DFT results

According to DFT (LDA), RuO2 (P4_2/mnm) ((001)-plane biaxial strain: +2.4%, cell clamped out of plane) has an electronic density of states near the Fermi level (within about 0.2 eV) of 0.646 states/eV per atom. According to DFT-r2SCAN, Nb3Mo3Al2 (R32) has an electronic density of states near the Fermi level (within about 0.2 eV) of 0.899 states/eV per atom.